compound; symmetry; system; functional; remark; result
BaCaAg2Zn2(11-20); P-3m1; 4.7 Å film; r2SCAN+SOC; doubtful; density of states within about 0.2 eV of the Fermi level 0.727 states/eV per atom
Ti2SnN; P63/mmc; -; r²SCAN; -; density of states within about 0.2 eV of the Fermi level 0.718 states/eV per atom
LaFeSi2(100); Cmcm; 10.3 Å film; HSE; -; "density of states within about 0.2 eV of the Fermi level 0.298 states/eV per atom; spin polarisation near the Fermi level 24.02 %; largest spin moment on one atom 3.041 μB"
Pt5PdCu6(001); P2/m; 6.5 Å film; r²SCAN; -; density of states within about 0.2 eV of the Fermi level 0.845 states/eV per atom
Ag6Cu(11-20); R-3m; 7.1 Å film; GGA-PBEsol; -; density of states within about 0.2 eV of the Fermi level 0.306 states/eV per atom
Co2AlSi2; P-3m1; (10-10) surface, 10.1 Å film; HSE; -; density of states within about 0.2 eV of the Fermi level 0.341 states/eV per atom
La2Co2Ge2N; C2/m; -; r²SCAN; -; density of states within about 0.2 eV of the Fermi level 0.796 states/eV per atom
Bi3S4; R-3m; 2D sheet, 2 layers; HSEsol; -; density of states within about 0.2 eV of the Fermi level 0.283 states/eV per atom
Ir5Rh4(001); I4/mmm; 5.7 Å film; r2SCAN+SOC; doubtful; density of states within about 0.2 eV of the Fermi level 1.329 states/eV per atom
HfSbSe4; C2/m; 2D sheet, 1 layer; HSE06+D3(BJ); -; density of states within about 0.2 eV of the Fermi level 0.302 states/eV per atom
YNiIn; P-62m; (10-10) surface, 12.7 Å film; GGA-PBEsol; -; density of states within about 0.2 eV of the Fermi level 0.877 states/eV per atom
Mg6IrPd2; P-3m1; -; r2SCAN+SOC; -; density of states within about 0.2 eV of the Fermi level 0.345 states/eV per atom
TiTaMo4(010); Cmmm; 9.5 Å film; HSE; -; density of states within about 0.2 eV of the Fermi level 1.286 states/eV per atom
HfRhNiZn; I-4m2; -; HSE; -; "density of states within about 0.2 eV of the Fermi level 0.263 states/eV per atom; mean Fermi velocity 7.468 10⁵ m/s"
WRh8; -; (110) film, about 11 Å thick ({100} on the underlying cubic axes), with Co for the outermost Rh; r²SCAN; -; "density of states within about 0.2 eV of the Fermi level 0.812 states/eV per atom; spin polarisation near the Fermi level -16.53 %; largest spin moment on one atom 2.098 μB"
HfZrNbS6; P312; -; rVV10; -; "density of states within about 0.2 eV of the Fermi level 0.515 states/eV per atom; shear modulus (Hill average) 27.04 GPa; Young's modulus (Hill average) 66.78 GPa; elastic constant C11 136.9 GPa; elastic constant C12 28.19 GPa; elastic constant C13 12.03 GPa"